Calculated properties

formula; symmetry; method; remark; result
KNa2AuO2; I4mm; MACE-MPA-0 (machine-learned potential); -; "elastic modulus C11 65.55 GPa; elastic modulus C12 19.96 GPa; elastic modulus C13 29.62 GPa; elastic modulus C33 45.18 GPa; elastic modulus C44 -1.17 GPa"
Ni2CoCu; F-43m; GGA-PBEsol; doubtful: the cell is unstable against strain in DFT; "elastic modulus C11 191.0 GPa; elastic modulus C12 217.2 GPa; elastic modulus C44 154.2 GPa"